{"compound": "the reaction SiHCl3* → SiCl3* + H* on Co/Si-terminated CoSi(100) precovered with 7.7 O per nm²", "system": "1.17 nm² cell", "method": "rev-vdW-DF2", "remark": "this method missed its lab check on clean surfaces' barriers; the layer has a lower arrangement that the search missed; the surface itself rearranges; counts from the reactant's rearranged layer; the barrier may be too low, as DFT didn't follow the whole path", "energy of the transition state relative to the gas-phase reactant [eV]": -0.59}
{"compound": "O at the asymmetric 35.4° grain boundary (1 -4 1)/(-11 -4 5) (Σ27) in fcc Cu", "system": "lowest-energy solute arrangement identified, 9.83 per nm²", "method": "RPBE", "remark": "not checked against measurements; the solute changed the boundary's structure; a lower structure may exist", "segregation energy from its most stable site in bulk Cu (negative if bound) (mean per solute atom) [eV]": -1.14}
{"compound": "wurtzite CdSe", "space_group": "P63mc", "system": "nitrogen at an interstitial site (N_i)", "method": "DFT-HSE06", "remark": "a lower state may be missing; spin-orbit coupling matters here, and is left out; a charge may not be stable; this method missed its lab check", "transition level above valence band (0/-1) [eV]": 1.56, "transition level below conduction band (0/-1) [eV]": 0.02}
{"compound": "amorphous SiO2 with 1.4 free OH per nm²", "system": "ligand transfer O* + Htfac → O-H* + tfac* (tfac = trifluoroacetylacetonate), which hands tfac to a top Si atom (originally bonded to 4 O), 1.45 nm² cell", "method": "r²SCAN+rVV10", "remark": "not checked against measurements; one patch of a glass that a learned potential made; the site is in a strained three-membered ring; the surface is metastable, as it has a lower form", "activation barrier (from the adsorbed state) [eV]": 0.71, "transition-state energy (relative to the separated reactants) [eV]": 0.08, "overall barrier (largest rise from any state to a later one) [eV]": 0.71}
{"compound": "amorphous Al2O3 with 7.2 OH groups/nm²", "system": "O atom (bonded to C and Hf; accepting an H bond from O; one of 2 alike) of intact adsorbed Hf(OMe)4, surface concentration Γ = 0.90 nm⁻²", "method": "r²SCAN+rVV10", "remark": "one small patch, and a learned potential made the glass; the surface is metastable, as it has a lower form; partly dissociated, with a bond stretched by over 18%; a bond of the surface opens", "bond length O-C [Å]": 1.41, "bond length O-Hf [Å]": 2.02, "hydrogen-bond length from H to its acceptor (accepted from O) [Å]": 2.26, "height above the adsorbate-free surface's top heavy atom [Å]": 0.7}
{"compound": "gas-phase dissociative ionization e⁻ + RhCp(chd) → RhCp + chd⁺ + 2 e⁻", "system": "chd: 1,3-cyclohexadiene", "method": "B2GP-PLYP-D3(BJ)//ωB97X-D3(BJ)", "remark": "not checked against measurements", "thermochemical threshold energy at 0 K [eV]": 11.89}
{"compound": "amorphous InGaZnO4 cooled from the melt at 3 K/ps", "system": "Ga atom (bonded to 4 O; 2.74 Å from the defect) at an O vacancy holding two H (charge +2; as one H on metal and a hydroxyl; the missing O was bonded to 2 In, 1 Ga and 1 Zn; nearest metals Ga at 1.9 Å, Zn at 2.1 Å, In at 2.3 Å, In at 2.5 Å and Zn at 3.3 Å)", "method": "DFT-r2SCAN", "remark": "such values missed their lab check; a learned potential made the glass", "quadrupole coupling C_Q of ⁷¹Ga [MHz]": 14.8, "field-gradient asymmetry η": 0.86}
{"compound": "ligand exchange between [NbOF3(OH)(H2O)]⁻ and HF yielding [NbOF4(H2O)]⁻ and H2O in aqueous solution", "method": "ωB97M-V/SMD//B3LYP-D4 with no outer waters", "remark": "not checked against measurements, and ωB97M-V/SMD's mean absolute error on binding constants is 8.1 log units", "log10 of the equilibrium constant at 25 °C": 8.7, "standard Gibbs energy of reaction at 25 °C [kJ/mol]": -49.8}
{"compound": "polar orthorhombic HfO2", "space_group": "Pca21", "system": "silicon-on-hafnium substitution (SiHf), most favourable atomic arrangement for each defect charge", "method": "DFT-HSE06", "remark": "the supercell may bias an open shell's anisotropy; not checked against measurements", "transition level above the valence band top at a hydrostatic volume change of -1.5% (+1/0) [eV]": 0.958, "transition level above the valence band top at a hydrostatic volume change of +1.5% (+1/0) [eV]": 0.996, "transition level above the valence band top at -2% biaxial strain in the (001) plane (+1/0) [eV]": 0.952, "transition level above the valence band top at +2% biaxial strain in the (001) plane (+1/0) [eV]": 0.906, "transition level above the valence band top at -1% strain under uniaxial stress along [100] (+1/0) [eV]": 0.995, "transition level above the valence band top at +1% strain under uniaxial stress along [100] (+1/0) [eV]": 0.966}
{"compound": "wurtzite Al0.67Sc0.33N with B on 16.7% of the cation sites", "system": "stress-free, one quasi-random Al24Sc16B8N48 cell", "method": "r²SCAN+rVV10", "mean Born effective charge of N (perpendicular to c) [e]": -2.79, "mean Born effective charge of N (along c) [e]": -2.90}
{"compound": "SiHOC(CH3)(CHC(CH3)(O)) adsorbed on Ir(111)", "method": "rev-vdW-DF2", "shortest bond from adsorbate O to surface Ir [Å]": 2.13, "shortest bond from adsorbate C to surface Ir [Å]": 2.16, "shortest bond from adsorbate Si to surface Ir [Å]": 2.35, "longest C-C bond length within the adsorbate [Å]": 1.55, "longest C-O bond length within the adsorbate [Å]": 1.42, "O-Si bond length within the adsorbate [Å]": 1.67}
{"compound": "amorphous Ga-Zn mixed oxide with a molar Ga-to-Zn ratio of 1:1", "system": "Zn atom (bonded to 4 O; 3.46 Å from the defect) at an O vacancy holding one H (charge -1; as H on metal; the missing O was bonded to 2 Ga and 1 Zn; nearest metals Ga at 1.9 Å, Zn at 1.9 Å, Ga at 2.4 Å, Zn at 3.2 Å and Ga at 3.3 Å)", "method": "DFT-r2SCAN", "remark": "not checked against measurements; a learned potential made the glass; metals trap two of the electrons, and in HSE06 such forms are almost never as stable as charge +1; without the cell's charged background, about 0.2 eV higher per unit of positive charge; with the core hole its sign may differ", "initial-state Zn 1s binding-energy shift (relative to its element's mean in the defect-free film) [eV]": -0.35, "initial-state Zn 1s binding-energy shift (relative to the same atom without the defect) [eV]": -0.01}
{"compound": "gaseous Co(CO)2(NO)(OH2)", "system": "name: aquadicarbonyl(nitrosyl)cobalt", "method": "ωB97X-D3(BJ)", "Hirshfeld charge on the Co atom [e]": 0.03, "Hirshfeld charge on each carbonyl ligand [e]": -0.01, "Hirshfeld charge on the nitrosyl ligand [e]": -0.21, "Hirshfeld charge on the aqua ligand [e]": 0.20}
{"compound": "aqueous wet-etch step in which H3PO4 breaks the Si-Br bond of Si(SiH3)3-Br (a cluster model for silicon previously etched with a halogen)", "system": "3 extra explicit H2O, [etchant] = 1 M, associative pathway", "method": "ωB97M-V/C-PCM//B3LYP-D4", "remark": "this method missed its lab check", "Gibbs energy of the reactant complex relative to the separated reactants (25 °C) [kJ/mol]": 23.9, "Gibbs energy of the first transition state relative to the separated reactants (Si-O forms, 25 °C) [kJ/mol]": 23.7, "Gibbs energy of the intermediate relative to the separated reactants (adduct, 25 °C) [kJ/mol]": 19.8, "Gibbs energy of the product complex relative to the separated reactants (25 °C) [kJ/mol]": -15.0}
{"compound": "Re/1H-MoS2 monolayer with one upper-face S monovacancy (one Re atom, no substrate)", "method": "RPBE on r²SCAN+rVV10 geometries", "remark": "the same calculation in r2SCAN+rVV10 missed its lab check; a second code binds it more weakly; a lower state that displaces an atom of the sheet isn't counted", "binding energy (at its deepest site, against the free atom, positive if bound) [eV]": 3.61}
{"compound": "AlN(0001), with NH2 on three in four of the top Al atoms and NH3 on the rest", "system": "reaction N-H* + MoCl5 → N-MoCl4* + HCl, 1.00 nm² cell", "method": "optB88-vdW//r²SCAN+rVV10", "remark": "r2SCAN+rVV10 missed its lab check on barriers; a lower path may exist; a proton moves first, over the path's highest saddle; the polar slab has an unscreened field", "transition-state energy of a proton's move on adsorption (relative to the separated reactants) [eV]": -0.22}